Calculations on HfReSi (P-62m) with r²SCAN yield a theoretical bandgap of 0.0 eV.
With HSE, we obtain for Ra2Ge (Pnma) a volumetric mass density of 6.71 g/cm³ and an E_compound − E_competing phases of -39 meV atom⁻¹.
With HSE06 with spin-orbit coupling where it matters, over all directions, we obtain for HgGa4As4S (R3m) a CBM effective mass of 0.07 m0.
With an optimally tuned hybrid (PBE-based), we obtain for 4H-zinc sulphide a tuned percentage of short-range HF exchange of 32.5 % and a spread Ω of the Wannier function used in the optimal tuning of 2.01 Å².
With Boltzmann transport at a constant relaxation time (r²SCAN's bands fitted to HSE06's, with spin-orbit coupling), we obtain for monoclinic bismuth disulfide (C2/m) (temperature: 600, bands: hse06, doping: 19) a thermopower at 600 K for 10¹⁹ cm⁻³ hole doping within the constant scattering time approximation of 444 μV K⁻¹, a conductivity effective mass m*_c for 10¹⁹ cm⁻³ p-type doping at 600 K of 0.49 m0, a N_v*K* for 10¹⁹ holes/cm³ at T = 600 K of 5.8, a p-type power factor maximised over carrier concentration at 600 K for a 10 fs scattering time of 47.0 μW/(cm K²), a maximum p-type power factor along the best axis at 600 K (τ = 10 fs) of 72.2 μW/(cm K²) and a peak σS² along the most favourable axis relative to σS² along the least favourable axis at equal p-type doping (600 K) of 5.0.
With r²SCAN, we obtain for the (131) surface of orthorhombic CuTi2Ge4 (Cmcm) a work function Φ of 4.5 eV.
Calculations on Fe2MnGa (P4/mmm) with r²SCAN+DMFT at 600 K with a fixed double counting yield a sensitivity of the electrical resistivity to a factor-of-ten decrease in the assumed scattering rate of 4 %, a thermoelectric power factor S²σ of the paramagnetic phase at 600 K from DMFT of 0.0 μW/(cm K²) and a κ_el (DMFT, PM phase, T = 600 K) of 11.1 W m-1 K-1.
Calculations on tetragonal AlCd2AgSe4 (I-42m) with TASK yield a theoretical min. direct gap minus E_g (TASK mGGA) of 0.00 eV.
Calculations on monoclinic Zn3PBr2Cl (Pm) with HSEsol, of the electrons alone, at long wavelengths yield an optical birefringence of 0.086 and an optical refractive index of 2.056.
In the lab, Co0.75Se (alloy) shows a formation enthalpy of -54.5 kJ/mol (298.15 K, recalculated from high-temperature measurements). With r²SCAN+rVV10, we obtain for spinel tricobalt tetraselenide (Fd-3m) a formation energy per atom of -0.3 eV/atom.
With r²SCAN+rVV10, we obtain for In5As3S3 (Pmm2) a B_0 of 37 GPa.
Calculations on monoclinic GaK3S3 (P21/c) with r²SCAN yield a formation energy per atom of -1.3 eV/atom.
Calculations on tetragonal VPbO3 with Boltzmann equation in r²SCAN+U yield a proportion of κ_lat due to intermode phonon tunnelling at 300 K (Boltzmann transport, r²SCAN+U) of 1.51 % and a mean relative phonon linewidth at 300 K (r2SCAN+U) of 1.8 %.
With strained cells' stresses (r²SCAN), we obtain for RaNb8O14 (Pbam) a longitudinal elastic constant supplied to AMSET of 344 GPa.
With r²SCAN+rVV10, we obtain for the (210) surface of padmaite (PdBiSe) a work function Φ of 4.7 eV.
Calculations on hexagonal Zr2N2S (P63/mmc) with r²SCAN+rVV10 yield a net magnetic moment μ of 0.0 Bohr magnetons per atom.